Simulation summary

[PET-OMat-S (machine-learned potential)] cubic Laves phase Ni2La, Ni-site Zn (ZnNi), 1 in 16: substitution energy = 0.2 eV
[WC] Al4Sr in I4/mmm, Al-site In (InAl) (4-fold site), 1 in 20 (remark: doubtful: it includes the strain energy of another functional's geometry): substitution energy = 0.0 eV
[r²SCAN] WC-type tantalum(IV) carbide, Ta-site Ti (TiTa), 1 in 18: substitution energy = 0.1 eV
[PET-MAD-S 1.6+D3(BJ) (machine-learned potential)] In3AlP4 in P-43m, Al-site Si (SiAl), 1 in 4: substitution energy = 1.3 eV
[PET-OMat-S (machine-learned potential)] In2GaAlO6 in R3, Cd substituting for Al, 1 in 4: substitution energy = 5.8 eV
[LDA] rock-salt ScN in Fm-3m, Si substituting for N, 1 in 16 (remark: doubtful: it includes the strain energy of another functional's geometry): substitution energy = 7.7 eV
[PET-OMat-S (machine-learned potential)] Zn2Mg2S3Se in P3m1, Se-site Sb (SbSe), under +1.6% of biaxial strain in the (0001) plane (on the ordered crystal's own axes), 1 in 4: substitution energy = 2.4 eV
[PBE] Ti2NBr in P-6m2, N-site O (ON), under -1% of biaxial strain in the (0001) plane (on the ordered crystal's own axes), 1 in 9 (remark: doubtful: it includes the strain energy of another functional's geometry): substitution energy = -1.5 eV
[PBE+D3(BJ)] HgK2O2 in I4/mmm, Hg-site Sb (SbHg), 1 in 5 (remark: doubtful: it includes the strain energy of another functional's geometry): substitution energy = -0.2 eV
[PBE+D3(BJ)] W3NbSe8 in Pmm2, W-site Bi (BiW) (site 3 of 3), 1 in 6: substitution energy = 4.4 eV
[PBEsol+D3(BJ)] GaBP2 in P3m1, Ga-site Mg (MgGa), 1 in 9 (remark: doubtful: it includes the strain energy of another functional's geometry): substitution energy = 0.4 eV
[PET-OMat-S (machine-learned potential)] Be4NiSi in F-43m, Zn substituting for Be, 1 in 16: substitution energy = 1.1 eV
[PBEsol] In3ScO6 in R3, Sc-site Ti (TiSc), 1 in 4: substitution energy = 1.6 eV
[PBE] MgAl2 in I41/amd, Si substituting for Al, under +1.5% of biaxial strain in the (001) plane, 1 in 16 (remark: doubtful: it includes the strain energy of another functional's geometry): substitution energy = 0.2 eV
[r²SCAN] In3GaAs4 in R3m, Al substituting for Ga, 1 in 4: substitution energy = -0.4 eV
[PET-OMat-S (machine-learned potential)] CdCr2Se4 in I41/amd, Ti substituting for Cr, 1 in 8: substitution energy = -1.2 eV
[MS2] Be3ZnO4 in Amm2, Cl substituting for O (next to 4 Be), 1 in 16 (remark: doubtful: it includes the strain energy of another functional's geometry): substitution energy = 5.2 eV
[r²SCAN] Nb3B2 in P4/mbm, B-site O (OB), 1 in 12: substitution energy = -0.4 eV
[PBEsol] CuCaP in P63/mmc, P-site S (SP), 1 in 8: substitution energy = -0.1 eV
[PET-OMat-S (machine-learned potential)] NiCuAl in I4mm, In substituting for Al, 1 in 9: substitution energy = 1.4 eV
[r²SCAN] W2S3Se in P3m1, P substituting for S (site 3 of 3), 1 in 12 (remark: doubtful: it includes the strain energy of another functional's geometry): substitution energy = 1.7 eV
[SevenNet-l3i5 (machine-learned potential)] simple cubic Ge in Pm-3m, Bi substituting for Ge, 1 in 32: substitution energy = 0.5 eV
[PBE] cubic barium metastannate in Pm-3m, O-site Cl (ClO), 1 in 24: substitution energy = 2.3 eV
[r²SCAN] HfTi2CN2 in P3m1, Hf-site Zr (ZrHf), 1 in 4: substitution energy = 0.3 eV